r2SCAN meta-GGA run on WMgC2 (space group R-3m) finished: heat of formation = 0.24 eV per atom
r2SCAN+U run on V4Al3NiO16 (space group P-1) finished: atomic volume = 10.9 Å^3/atom